DFT results

At the HSE06 level, a neutral interstitial H atom in monoclinic IrPd3Ni4Si8 (space group Cm) (pure-element reservoirs, 32-atom supercell) (remark: doubtful: it includes the strain energy of another functional's geometry) shows a formation enthalpy of 0.87 eV. According to r2SCAN, Nb substituting for W in rhombohedral WSi4C5 (space group R3m) (site fraction 1/4) has a substitution energy of -1.02 eV. According to r2SCAN-L, a neutral S monovacancy (next to 2 Ti and 1 W) in orthorhombic W2TiMoS8 (space group Pmm2) (pure-element reservoirs, 24-atom supercell) (remark: doubtful: it includes the strain energy of another functional's geometry) has a formation enthalpy of 2.03 eV. At the HISS level, MgHg4STe4 (space group Imm2) shows a calculated maximum bandgap in the neighbourhood of the Fermi energy of 0.523 eV and a calculated occupied-unoccupied gap of 0.523 eV. According to PBEsol, rhombohedral Zr2W2C3(11-20) surface (space group R-3m) (7.8 Å thick film) (remark: doubtful: the cells may differ in a second way, such as a distortion that only some of them made, so their differences needn't come from the stated change) has a surface energy per unit area of 3.23 J/m^2. At the r2SCAN level, Te substituting for Sb (next to 4 Al) in orthorhombic ordered Ga0.25Al0.75Sb (space group Amm2) (site fraction 1/16) shows a lattice parameter a of 4.383 Å, a unit-cell edge length b of 8.736 Å, a length of lattice vector c of 12.32 Å, a mean distance between the dopant and its 4 nearest neighbours of 2.769 Å and a relative change in mean atomic volume of 0.305 %. At the r2SCAN+SOC level, tetragonal Hf2Rh2Au (space group P4/mbm) (remark: doubtful) shows a density of states N(E) averaged over approximately EF ± 0.2 eV of 0.721 states/eV per atom. At the GAM level, cubic PtAu7 (space group Fm-3m) shows a density of states N(E) averaged over approximately EF ± 0.4 eV of 0.261 states/eV per atom.